Simulation summary

## EuZn5 [P6/mmm], Eu and Zn on each other's sites, charge: 0
r2SCAN results
energy to exchange two nearby atoms: 3.02 eV

## monoclinic IrCuCa₃O₆ [C2/c, monoclinic], Ca–Cu antisite pair, charge: 0
r2SCAN results
remark: ends as another defect, in which an exchanged atom lies far from the site that it was given
energy to exchange two nearby atoms: 0.99 eV

## ZnBe3Se4 [P-43m], Be and Zn on each other's sites, charge: 0
r2SCAN results
energy to exchange two nearby atoms: -0.13 eV

## BiIrS [P213], Bi and Ir on each other's sites, charge: 0
r2SCAN results
energy to exchange two nearby atoms: 4.27 eV

## D03 W₃Ta, Ta–W antisite pair, charge: 0
r2SCAN results
energy to exchange two nearby atoms: 0.03 eV

## C49-TiSi₂, Si–Ti antisite pair, charge: 0
r2SCAN results
energy to exchange two nearby atoms: 3.93 eV

## orthorhombic CuBiO₃ [Pnma, orthorhombic], Bi–Cu antisite pair, charge: 0
r2SCAN results
remark: ends as another defect, in which an exchanged atom lies far from the site that it was given
energy to exchange two nearby atoms: 2.14 eV

## monoclinic GaInF₄ [C2/c, monoclinic], Ga–In antisite pair, charge: 0
r2SCAN results
energy to exchange two nearby atoms: 0.94 eV

## orthorhombic SiS [Cmc2₁, orthorhombic], S–Si antisite pair, charge: 0
r2SCAN+rVV10 results
energy to exchange two nearby atoms: 3.26 eV

## orthorhombic GeTe [Pnma, orthorhombic], Ge–Te antisite pair, charge: 0
r2SCAN+rVV10 results
energy to exchange two nearby atoms: 1.56 eV

## BaYCuS3 [Cmcm], Ba and Y on each other's sites, charge: 0
r2SCAN results
energy to exchange two nearby atoms: 2.67 eV

## fergusonite NbLaO₄ [C2/c, monoclinic], La–Nb antisite pair, charge: 0
r2SCAN results
energy to exchange two nearby atoms: 3.19 eV

## monoclinic Sc₆P₃Se₂S [C2/m, monoclinic], S–Se antisite pair, charge: 0
r2SCAN results
energy to exchange two nearby atoms: 0.00 eV

## double perovskite WNiBa₂O₆, Ni–W antisite pair, charge: 0
r2SCAN+U results
energy to exchange two nearby atoms: 4.09 eV

## beta-V₂O₅, O–V antisite pair, charge: 0
r2SCAN+rVV10 results
remark: ends as another defect, in which an exchanged atom lies far from the site that it was given
energy to exchange two nearby atoms: 5.25 eV

## monoclinic BiTeO₄ [C2, monoclinic], Bi–Te antisite pair, charge: 0
r2SCAN results
energy to exchange two nearby atoms: -0.19 eV

## monoclinic Zn₃MgS₄ [Pm, monoclinic], Mg–Zn antisite pair, charge: 0
r2SCAN results
energy to exchange two nearby atoms: -0.07 eV

## tetragonal Cr₄BiAgO₁₄ [I4, tetragonal], Ag–Bi antisite pair, charge: 0
r2SCAN results
energy to exchange two nearby atoms: 0.25 eV

## monoclinic V₃Te₄ [C2/m, monoclinic], Te–V antisite pair, charge: 0
r2SCAN results
remark: ends as another defect, in which an exchanged atom lies far from the site that it was given
energy to exchange two nearby atoms: 5.23 eV

## Nb3AlC2 [P63/mmc], Al and Nb on each other's sites, charge: 0
r2SCAN results
energy to exchange two nearby atoms: 3.25 eV

## double perovskite MoCaBa₂O₆, Ba–Ca antisite pair, charge: 0
r2SCAN results
energy to exchange two nearby atoms: 2.89 eV

## tetragonal UCaNa₂F₈ [I4̄m2, tetragonal], Ca–Na antisite pair, charge: 0
r2SCAN+U results
energy to exchange two nearby atoms: 0.07 eV

## orthorhombic CoTiSi [Pnma, orthorhombic], Co–Si antisite pair, charge: 0
r2SCAN results
energy to exchange two nearby atoms: 2.67 eV

## triclinic WCuO₄ [P1̄, triclinic], Cu–W antisite pair, charge: 0
r2SCAN results
energy to exchange two nearby atoms: 3.89 eV

## tetragonal Pt₅MgAs [P4/mmm, tetragonal], Mg–Pt antisite pair, charge: 0
r2SCAN results
energy to exchange two nearby atoms: 2.10 eV

## rhombohedral MoY₆O₁₂ [R3̄, rhombohedral], Mo–Y antisite pair, charge: 0
r2SCAN results
energy to exchange two nearby atoms: 1.56 eV

## triclinic Ni₇Ba₂F₁₈ [P1̄, triclinic], Ba–Ni antisite pair, charge: 0
r2SCAN+U results
remark: ends as another defect, in which an exchanged atom lies far from the site that it was given
energy to exchange two nearby atoms: 3.29 eV

## Co2TaAl [Fm-3m], Al and Ta on each other's sites, charge: 0
r2SCAN results
energy to exchange two nearby atoms: 1.81 eV

## orthorhombic Ti₂ZrN₄ [Cmcm, orthorhombic], Ti–Zr antisite pair, charge: 0
r2SCAN results
energy to exchange two nearby atoms: 1.19 eV

## rhombohedral YbOCl [R3̄m, rhombohedral], Cl–O antisite pair, charge: 0
r2SCAN+rVV10 results
energy to exchange two nearby atoms: 3.30 eV

## orthorhombic SnBa [Cmcm, orthorhombic], Ba–Sn antisite pair, charge: 0
r2SCAN results
energy to exchange two nearby atoms: 3.56 eV

## LuNb6Cl18 [R-3], Lu and Nb on each other's sites, charge: 0
r2SCAN+rVV10 results
energy to exchange two nearby atoms: 3.03 eV